First-principles data

Compound; Case; Theory; Remark; Energy of the transition state with respect to the separated reactants [eV]; Activation energy Ea referenced to the adsorbed state [eV]; Transition-state energy difference between the inhibited and uninhibited surfaces (inhibited − uninhibited, each at its best site) [eV]; Reaction energy before product desorption, relative to the separated reactants [eV]; Reaction energy between isolated reactants and isolated products [eV]
amorphous SiO2 with 4.1 OH per nm²; "reaction O-H* + Hf(MeCp)2Me(OMe) → O-Hf(MeCp)2(OMe)* + CH4 (Hf(MeCp)2Me(OMe) = methoxo(methyl)bis(methylcyclopentadienyl)hafnium) at a full inhibitor layer of bis(dimethylamino)dimethylsilane (bound by SiMe2(NMe2)2 + H* → SiC4H12N* + C2H7N; 2.1 per nm²), 1.45 nm² cell"; ωB97M-V//r2SCAN+rVV10; "not checked against measurements; one patch of a glass that a learned potential made; the slab has a lower form"; 0.56; 1.61; 1.17; -0.59; -1.33